r2SCAN meta-GGA run on InAlP₂ (P-4m2) doped with beryllium to 3.4×10²⁰ cm⁻³ (3.12% of the aluminum sites), ordered alloy, neutral dopants in a periodic supercell, undoped r2SCAN lattice parameters, without SOC (remark: not checked against measurements) finished: energy of the conduction-band valley on the Γ→Z line at 0.21 of its length relative to the CB minimum, undoped host = 0.133 eV, doping-induced change in the separation from the CB minimum of the conduction valley at 0.21 along Γ→Z = -0.006 eV, conduction valley energy at R relative to the CB edge, undoped host = 0.264 eV, change on doping of the conduction-band valley energy at R relative to EC = -0.016 eV
r2SCAN meta-GGA run on InAlP₂ (P-4m2) containing 1.4×10²¹ Si atoms/cm³ in place of 12.5% of the In atoms, ordered alloy, neutral dopants in a periodic supercell, undoped r2SCAN lattice parameters, without SOC (remark: not checked against measurements) finished: energy of the conduction-band valley on the Γ→Z line at 0.21 of its length relative to the CB minimum, undoped host = 0.133 eV, doping-induced change in the separation from the CB minimum of the conduction valley at 0.21 along Γ→Z = -0.012 eV, conduction valley energy at R relative to the CB edge, undoped host = 0.264 eV, change on doping of the conduction-band valley energy at R relative to EC = -0.109 eV
TASK on r²SCAN geometries run on Te_P-doped InAlP₂ (P-4m2) at 1.56% site fraction, 3.4×10²⁰ Te/cm³, ordered alloy, neutral dopants in a periodic supercell, undoped r2SCAN lattice parameters, without SOC (remark: not checked against measurements) finished: energy of the conduction-band valley on the Γ→Z line at 0.21 of its length relative to the CB minimum, undoped host = 0.109 eV, doping-induced change in the separation from the CB minimum of the conduction valley at 0.21 along Γ→Z = 0.014 eV, conduction valley energy at R relative to the CB edge, undoped host = 0.103 eV, change on doping of the conduction-band valley energy at R relative to EC = 0.018 eV
r2SCAN meta-GGA run on InAlP2 (P-4m2) with Cd on 6.25% of the Al sites (6.8×10²⁰ cm⁻³), ordered alloy, periodic array of neutral dopants, at the undoped r2SCAN lattice, no spin-orbit coupling (remark: not checked against measurements) finished: energy of the conduction-band valley on the Γ→Z line at 0.21 of its length relative to the CB minimum, undoped host = 0.133 eV, doping-induced change in the separation from the CB minimum of the conduction valley at 0.21 along Γ→Z = -0.016 eV, conduction valley energy at R relative to the CB edge, undoped host = 0.264 eV, change on doping of the conduction-band valley energy at R relative to EC = -0.029 eV